Simulation summary

Crystal & Symmetry & Case & Theory & Result & observed \\
\hline
ruthenium cobalt palladium silicide (RuCo2PdSi8) & Pmmm, #47 & at 16 gigapascals & GGA-PBEsol & length of lattice vector a 3.662 Å; unit-cell parameter b 5.718 Å; lattice parameter c 7.305 Å; calculated density 5.971 g/cm³; average nearest-neighbour interatomic distance 2.264 Å; shortest Si–X distance (X in the first shell) 2.222 Å & - \\
tantalum niobium molybdenum carbide (Ta2Nb2MoC5) & R-3m, #166 & +3% (0001) biaxial strain & GGA-PBE & length of lattice vector a 3.246 Å; lattice parameter c 37.74 Å; calculated density 10.18 g/cm³; average nearest-neighbour interatomic distance 2.252 Å; shortest Mo–X distance (X in the first shell) 2.231 Å; longest Mo bond length in the first coordination shell 2.231 Å & - \\
W4S7Se & P3m1, #156 & - & PBE+D3(BJ) & length of lattice vector a 3.169 Å; lattice parameter c 24.44 Å; calculated density 8.114 g/cm³; average nearest-neighbour interatomic distance 2.419 Å; shortest W–X distance (X in the first shell) 2.403 Å; longest W bond length in the first coordination shell 2.522 Å & - \\
MgZn3O4 & Pm & - & GGA-PBE & length of lattice vector a 5.262 Å; unit-cell parameter b 3.292 Å; lattice parameter c 5.677 Å; calculated density 4.804 g/cm³; average nearest-neighbour interatomic distance 1.993 Å; angle β between the conventional lattice vectors a and c 90.00 deg & - \\
vanadium oxide (V2O5) & I4/mmm, #139 & - & r²SCAN & length of lattice vector a 4.944 Å; lattice parameter c 8.728 Å; calculated density 2.831 g/cm³; average nearest-neighbour interatomic distance 1.778 Å & V2O5 (Pmmn): density 3.357 g/cm³ \\
Sc3AlO6 & Cm & -0.8% uniaxial strain along [010] & GGA-PBE & length of lattice vector a 11.46 Å; unit-cell parameter b 3.083 Å; lattice parameter c 6.766 Å; calculated density 3.721 g/cm³; average nearest-neighbour interatomic distance 1.981 Å; shortest O–X distance (X in the first shell) 1.855 Å & - \\
CdMn3S4 & P-3m1 & at 1.5 GPa & GGA-PBE & length of lattice vector a 3.636 Å; lattice parameter c 12.19 Å; calculated density 4.823 g/cm³; average nearest-neighbour interatomic distance 2.575 Å & - \\
Ni2Co2GeSi3 & Pm, #6 & - & GGA-PBEsol & length of lattice vector a 5.222 Å; unit-cell parameter b 3.155 Å; lattice parameter c 5.788 Å; calculated density 6.829 g/cm³; average nearest-neighbour interatomic distance 2.270 Å; angle β between the conventional lattice vectors a and c 90.03 deg & - \\
silver bismuth sulfide (AgBiS2) & P3m1, #156 & - & rev-vdW-DF2 & length of lattice vector a 4.618 Å; lattice parameter c 6.025 Å; calculated density 5.685 g/cm³; average nearest-neighbour interatomic distance 2.558 Å & AgBiS2 (phase not stated): density 7.02 g/cm³ (300 K, X-ray density) \\
NbAsP & Cm, #8 & at 8 gigapascals & GGA-PBEsol & length of lattice vector a 8.995 Å; unit-cell parameter b 3.241 Å; lattice parameter c 13.17 Å; calculated density 6.932 g/cm³; average nearest-neighbour interatomic distance 2.475 Å; shortest Nb–X distance (X in the first shell) 2.516 Å & - \\
tantalum tungsten carbide (Ta2WC3) & C2/m, #12 & -1% (001) biaxial strain & GGA-PBEsol & length of lattice vector a 13.44 Å; unit-cell parameter b 3.089 Å; lattice parameter c 6.262 Å; calculated density 15.24 g/cm³; average nearest-neighbour interatomic distance 2.178 Å; shortest C–X distance (X in the first shell) 2.173 Å & - \\
barium manganese antimonide (BaMnSb2) & I4/mmm, #139 & at 2 gigapascals & GGA-PBEsol & length of lattice vector a 4.330 Å; lattice parameter c 23.60 Å; calculated density 6.542 g/cm³; average nearest-neighbour interatomic distance 2.964 Å; shortest Sb–X distance (X in the first shell) 2.665 Å; longest Sb bond length in the first coordination shell 3.062 Å & BaMnSb2 (D023, I4/mmm) at ambient pressure: a = 4.53, c = 24.34 Å \\